Calculated properties

Zn2YbSrO4 in P21/c, monoclinic by r2SCAN meta-GGA -> G 54 GPa, Young's modulus E 138 GPa
Si2ON2 in Imm2 by HSE06 hybrid DFT -> calculated direct band gap 6.41 eV
Mg4GeSi in Cmmm by r2SCAN, with independent particles -> film k at 365 nm 3.65, film refractive index at 365 nm 2.87
GaLa5Se4 in I4/m, tetragonal by r2SCAN+rVV10 -> density 6.21 g/cc, ΔE vs. competing phases 6 meV/atom, cohesion energy 5.46 eV atom⁻¹, DOS at EF 0.40 per eV per atom
SnGa2Te in I-42d, tetragonal by HSE06 hybrid DFT -> calculated direct band gap 0.70 eV
Mn5Co3O16 in Cm, monoclinic by r2SCAN+U -> G 92 GPa, Young's modulus E 230 GPa
MgNi2O4 in P2/m, temperature: 300 by r2SCAN+U (remark: without scattering by spins) -> maximum directional κL at 300 K from the r2SCAN+U phonon Boltzmann transport equation 36.91 W/(m·K), average lattice thermal conductivity of the isotopically pure crystal at 300 K (BTE, r2SCAN+U) 25.18 W/(m·K), r2SCAN+U phonon thermal conductivity in the a direction at 300 K from Boltzmann transport theory 20.24 W/(m·K), b-axis κL at 300 K from the phonon BTE with r2SCAN+U 36.91 W/(m·K), c-axis lattice thermal conductivity at 300 K from the Boltzmann transport equation with r2SCAN+U 16.12 W/(m·K)
CuLaTeSe in P21/c, monoclinic by r2SCAN+rVV10 -> G 32 GPa, Young's modulus E 82 GPa
AlGaCd2Sb2Te2 in Pm, monoclinic, bands: hse06, direction: fastest, kelvin: 300, field: 100, length: 50, height: 0.6 by ensemble Monte Carlo (on r2SCAN's valleys corrected by HSE06, with an input set by hand) (remark: with an input chosen by hand) -> peak drift velocity vp of electrons 1.62 10⁷ cm/s, field strength at which the electron drift velocity rises to 90% of its maximum 5.6 kV/cm, electric field at peak electron drift velocity 7.8 kV/cm, (v_peak − vd(2E_peak))/v_peak for electrons 23 %, electron drift velocity at 100 kV/cm 0.55 10⁷ cm/s, average electron energy at 100 kV/cm 1.258 eV
GaPd2 in Pnma, orthorhombic by r2SCAN meta-GGA -> K0 165 GPa
Tl2Ca2Pb2Mg3Ge4S16 in I-42d by HSE06 hybrid DFT -> calculated energy gap 3.2 eV
AlMg2LiS4 in I-4, tetragonal, temperature: 300 by r2SCAN meta-GGA -> κL along the highest-κ direction at 300 K (r2SCAN, BTE) 19.07 W/(m·K), κL (avg., isotopically pure, 300 K, r2SCAN-BTE) 18.55 W/(m·K), fractional four-phonon contribution to the inverse lifetime of heat-carrying phonons at 300 K from Boltzmann transport theory at the r2SCAN level 8.7 %, mean free path above which phonons carry half of the heat at 300 K (Boltzmann transport, r²SCAN) 95.3 nm, a-axis lattice thermal conductivity at 300 K (r2SCAN, phonon BTE) 19.07 W/(m·K), κL along b at 300 K (r2SCAN, phonon BTE) 19.07 W/(m·K)
(4 0 -3)-oriented Nb3Al5Ga6MgO24 surface in Cm, monoclinic by r2SCAN meta-GGA (remark: may be polar) -> γ_surf 1.2 J m-2
PbTi2Hf3B8 in P-6m2, hexagonal by r2SCAN meta-GGA -> G 171 GPa, Young's modulus E 402 GPa
AlBe2LiS4 in I-42m, tetragonal by r2SCAN meta-GGA -> calculated direct band gap 3.71 eV
Al5Mg6CsTe14 in P1, triclinic by G0W0 from r2SCAN -> lowest direct QP gap from one-shot GW starting from r2SCAN 3.77 eV, energy difference between the lowest direct and fundamental quasiparticle gaps (G₀W₀, r²SCAN starting point) 0.00 eV
HgHf3Te6 in R3m by r2SCAN+rVV10 -> hyperbolic bandwidth 0.00 eV, metric chroma (C*) 26, CIE 1976 lightness (L*) 70, a* (CIE 1976 L*a*b*) 4, colour coordinate b* 26, planar-surface αs 58 %
Ba2AgO4 in I4/mmm by r2SCANh -> density 6.61 g/cc, ΔE vs. competing phases 83 meV/atom
tantalum dioxybromide (TaO2Br) in Im-3, cubic by r2SCAN meta-GGA -> V/N 21 Å^3/atom
Cu2Mg2Ca3As4 in P-3m1, trigonal by r2SCAN meta-GGA -> magnetization M 0.0 μB per atom
HfCuSi2 in P4/nmm, (112) surface by GGA-PBEsol -> WF 4.5 eV
Fe2CuP2N5 in Cmc21, orthorhombic by r2SCAN+rVV10 -> E_form -0.3 eV atom⁻¹
TaW3O14N in R-3m, rhombohedral, element: O by HSE06, with a core hole -> HSE06 site-to-site O 1s BE range (max − min) 8.21 eV
Ag2LiSbSeS3 in P21/c, monoclinic by r2SCAN meta-GGA -> K0 27 GPa